DFT results

Q: What does r2SCAN give for Ba2MgAgZn2 in Ibam?
A: The mean Bader basin volume V<sub>Bader</sub> of Ba is 34.6 Å³, the mean Bader basin volume V<sub>Bader</sub> of Mg is 10.6 Å³, the mean Bader basin volume V<sub>Bader</sub> of Ag is 26.6 Å³ and the mean Bader basin volume V<sub>Bader</sub> of Zn is 36.8 Å³.

Q: What does r2SCAN give for the Hf-In compound Hf<sub>5</sub>In<sub>3</sub> in P4/mmm?
A: The mean Bader basin volume V<sub>Bader</sub> of Hf is 19.4 Å³ and the mean Bader basin volume V<sub>Bader</sub> of In is 25.4 Å³.

Q: What does r2SCAN give for the Zr-Ni compound Zr<sub>2</sub>Ni<sub>17</sub> in R-3m?
A: The mean Bader basin volume V<sub>Bader</sub> of Zr is 13.4 Å³ and the mean Bader basin volume V<sub>Bader</sub> of Ni is 11.5 Å³.

Task: estimate the r²SCAN+U result for nickel vanadium fluoride (NiVF<sub>6</sub>) in P-1.
Answer: mean Bader basin volume V<sub>Bader</sub> of Ni 8.6 Å³, mean Bader basin volume V<sub>Bader</sub> of V 6.5 Å³ and mean Bader basin volume V<sub>Bader</sub> of F 13.5 Å³

Q: What does r²SCAN+rVV10 give for CeYH2Br4 in P-6m2, no. 187?
A: The mean Bader basin volume V<sub>Bader</sub> of Ce is 18.7 Å³, the mean Bader basin volume V<sub>Bader</sub> of Y is 14.3 Å³, the mean Bader basin volume V<sub>Bader</sub> of H is 7.9 Å³ and the mean Bader basin volume V<sub>Bader</sub> of Br is 34.4 Å³.

Q: What does r2SCAN give for zirconium nickel sulfide (Zr<sub>4</sub>Ni<sub>2</sub>S) in C2/m?
A: The mean Bader basin volume V<sub>Bader</sub> of Zr is 16.6 Å³, the mean Bader basin volume V<sub>Bader</sub> of Ni is 20.6 Å³ and the mean Bader basin volume V<sub>Bader</sub> of S is 20.4 Å³.

Q: What does r2SCAN give for Zr2AlGe3 in Amm2?
A: The mean Bader basin volume V<sub>Bader</sub> of Zr is 14.9 Å³, the mean Bader basin volume V<sub>Bader</sub> of Al is 13.4 Å³ and the mean Bader basin volume V<sub>Bader</sub> of Ge is 21.9 Å³.

Q: What does r2SCAN give for barium gallium silicide (Ba<sub>2</sub>Ga<sub>3</sub>Si<sub>2</sub>) in C2/m?
A: The mean Bader basin volume V<sub>Bader</sub> of Ba is 28.4 Å³, the mean Bader basin volume V<sub>Bader</sub> of Ga is 24.6 Å³ and the mean Bader basin volume V<sub>Bader</sub> of Si is 24.7 Å³.